rev-vdW-DF2 gives Ir(cyclo[C(CH2)CHCHCHCH])(cod)* → Ir(cod)* + cyclo[C(CH2)CHCHCHCH]* on Ir(211) (cod: 1,5-cyclooctadiene) (remark: this method missed its lab check) an E_TS − E_IS, with the adsorbed reactant as initial state of 0.37 eV.
optB88-vdW//rev-vdW-DF2 gives the reaction Mo(CH2CHCH2)Cp(CO)2* → Mo(CH2CHCH)Cp(CO)2* + H* on Mo(110) precovered with 11.4 H per nm² (1.75 nm² cell) (remark: the same calculation in rev-vdW-DF2 missed its lab check on clean surfaces' barriers; an adsorbed state may be short-lived) an E_TS − E_IS, with the adsorbed reactant as initial state of 0.43 eV.
RPBE//rev-vdW-DF2 gives the reaction CO2* → CO* + O* on Rh(211) precovered with 15.0 O per nm² (1.07 nm² cell) (remark: the surface itself rearranges; the barrier may be too high, as the path starts above the reactants' lowest state; the layer rearranges into a higher form than its reference, and a lower one may exist; the search may have missed a lower arrangement of the layer) an E_TS − E_IS, with the adsorbed reactant as initial state of 3.21 eV.
r2SCAN+rVV10//rev-vdW-DF2 predicts that the reaction Ru(cymene)(chd)* → Ru(cyclo[CH2CHCHCHCHCH])(cymene)* + H* on Ru(0001) precovered with 5.0 H per nm² (1.59 nm² cell, chd: 1,3-cyclohexadiene, cymene: p-cymene) (remark: the same calculation in rev-vdW-DF2 missed its lab check on clean surfaces' barriers; the search may have missed a lower arrangement of the layer) has an E_TS − E_IS, with the adsorbed reactant as initial state of 0.94 eV and a ΔE_a,app (covered − clean), with gas-phase reference states of 0.18 eV.